According to HSE06 ΔSCF on r2SCAN geometries, the point defect Hf$_\text{Y}$ in C-type Y$_{2}$O$_{3}$ (charge -1, on the Y site with 6 O at 2.25 to 2.33 Å, atom: Y with 6 O at 2.24 to 2.46 Å, 3.5 Å from the defect) (remark: such values missed their lab check, which had only other elements) has an yttrium 3d core-electron binding energy minus its value at the same site in the defect-free lattice of -1.08 eV and an Y 3d core-level binding energy shift relative to the average over Y sites in the perfect crystal of -1.11 eV.